Computed values

PBEsol0 run on barium stannate [P4/mmm, #123], In-for-Sn substitution (In_Sn), biaxial ε∥ = -3% on (001), 25% In finished: calculated energy gap between occupied and unoccupied states = 0.000 eV
DFT-HSE06 run on In2AlF6 [C2/m, #12], (0 1 0) surface, film 7.2 angstroms in thickness (remark: doubtful) finished: work function φ = 5.59 eV